Simulation summary

At the r2SCAN + spin-orbit coupling level, LaAg$_2$BiO$_2$Se$_2$ (space group P4mm, No. 99) shows a valence-band spin splitting Δ$_v$ of 0.00 meV, a spin splitting Δ$_{CB}$ of 21 meV and a conduction-band spin-splitting coefficient α of 0.66 eV Å.
According to r2SCAN, Ba$_2$PrPaO$_6$ (space group P2$_1$/c, No. 14) has a m$_h$* (∥ b) of 1.7 m_e, an effective hole mass along a direction 3° from the a axis of 1.8 m_e and a valence-band hole effective mass at an angle of 3° to the reciprocal axis c* of 2.3 m_e.